Crystal; Case; Method; Result
AlN (aluminium nitride); S on the N site paired with Be on the Al site; PBE0; transition level above valence band (+1/0) 0.68 eV
scheelite-type barium molybdate(VI); Ba interstitial migration, ion charge: 2, path: the easiest; HSE06 on a learned potential's paths; migration barrier 0.16 eV